When Sc₂RuCu₂ in I4/mmm is calculated with PET-OMat-S (machine-learned potential) (remark: without LO-TO splitting), the highest optical phonon frequency at Γ is 297 1/cm.
We ran HSE06 on CdSb₂ in P-3m1 (remark: without LO-TO splitting) and found that its highest optical phonon frequency at Γ is 144 1/cm.
When Ga2O3 in R-3 is calculated with PET-OMAD-S (machine-learned potential) (remark: without LO-TO splitting), the highest optical phonon frequency at Γ is 651 1/cm. In experiments on Ga2O3 (β, C2/m), the highest zone-centre phonon is 766.7 cm⁻¹ (298 K, Ag(10), highest Raman-active mode).
When Ra₂SrBr₆ in P-62m (constrained to the Ba₂SrBr₆ lattice) is calculated with r2SCAN (remark: without LO-TO splitting), the highest optical phonon frequency at Γ is 152 1/cm.
We ran PET-OMat-S (machine-learned potential) on AuGa₇ in Fm-3m (remark: without LO-TO splitting) and found that its highest optical phonon frequency at Γ is 135 1/cm.
When Pb4SnSTe4 in R-3m is calculated with PBEsol (remark: without LO-TO splitting), the highest optical phonon frequency at Γ is 182 1/cm.
When W3MoS3Se5 in P3m1 (at 4.5 GPa) is calculated with PET-MAD-S 1.6+D3(BJ) (machine-learned potential) (remark: without LO-TO splitting), the highest optical phonon frequency at Γ is 425 1/cm.
We ran HSE06+D3 on Li₂TeI₆ in P-31m (remark: without LO-TO splitting) and found that its highest optical phonon frequency at Γ is 241 1/cm.
We ran r2SCAN+rVV10 on VTe₂ in R3m (remark: without LO-TO splitting) and found that its highest optical phonon frequency at Γ is 295 1/cm.
We ran HSE06 on Cd4HgSeTe4 in I-4 (+2.4% uniaxial strain along [110]) (remark: without LO-TO splitting) and found that its highest optical phonon frequency at Γ is 168 1/cm.
When AcAgOSe in P4/nmm (+1% biaxial strain in the (110) plane) is calculated with r2SCAN (remark: without LO-TO splitting), the highest optical phonon frequency at Γ is 423 1/cm.
When CaIr2SiGe in I4mm is calculated with HSE06 (remark: without LO-TO splitting), the highest optical phonon frequency at Γ is 411 1/cm.
When CdZn3SSe3 in Cm is calculated with HSE06 (remark: without LO-TO splitting), the highest optical phonon frequency at Γ is 292 1/cm.
When C₂Br₄S₂ in P2₁/c is calculated with HSE06+D3(BJ) (remark: without LO-TO splitting), the highest optical phonon frequency at Γ is 854 1/cm.
We ran PBEsol on Ga₂SeTe₂ in Imm2 (at 4 GPa) (remark: without LO-TO splitting) and found that its highest optical phonon frequency at Γ is 272 1/cm.
We ran PET-OMat-S (machine-learned potential) on Ti₂GeN in P6₃/mmc (remark: without LO-TO splitting) and found that its highest optical phonon frequency at Γ is 572 1/cm.